Calculated properties

V3PbC (Cmcm), at 16 GPa by r2SCAN → density of states within about 0.2 eV of the Fermi level 0.591 states/eV per atom
rock-salt TaC (Fm-3m), +1.6% biaxial strain in the (001) plane by MACE-MPA-0 (machine-learned potential) (remark: without LO-TO splitting) → highest zone-center phonon 454 cm-1
B2 CoFe, +4.5% (110) biaxial strain, out-of-plane dimension fixed by LDA → orbital moment of the most magnetic element 0.059 μB, energy relative to the unstrained cell 65.61 meV/atom, mean in-plane stress, positive in tension 19.85 GPa
Sr3PbSn2O9 (P-3m1) by HSEsol → calculated band gap 1.75 eV
cubic TiO2 (Fm-3m) by vdW-DF2 → Poisson's ratio (Hill average) 0.349 [measured: TiO2 (phase not stated): Poisson's ratio 0.27]
Ag2Sn3GeAs6 (P1) by PBEsol → volume 26.4 Å³/atom
Ba4Co (Pm-3m) by MACE-MPA-0 (machine-learned potential) → longitudinal speed of sound in a polycrystal 2.377 km/s, transverse speed of sound in a polycrystal 1.245 km/s, elastic Debye temperature 112.0 K
CdHfN2 (I41/amd) by mBEEF → volume 12.6 Å³/atom
Co6NiPd (Pm), Pm site ordering, fraction of unlike pairs = 56% by SevenNet-0 (machine-learned potential) → energy relative to the Pmm2 order -4.488 meV/atom
TiMnPd6 (P4/mmm) by PBEsol → bulk modulus 193 GPa
BeCd6Se5Te2 (R3m) by r2SCAN → formation energy -0.67 eV/atom
Hf2TaVGe2 (Immm) by TPSS (remark: doubtful: it includes the strain energy of another functional's geometry) → formation energy -0.66 eV/atom